Crystal & Case & Theory & Remark & Energy relative to the bulk rutile (P42/mnm) phase [meV per cation] & Energy of the crystal that it was cut from relative to the bulk rutile (P42/mnm) phase [meV per cation] \\
\hline
unsupported (110) thin film of I41/amd anatase TiO$_{2}$ with a thickness of 4 metal-atom layers & bare surfaces & r2SCAN+rVV10 & not checked against measurements; these methods wrongly put other TiO2 phases below rutile & 1068.9 & -4.3 \\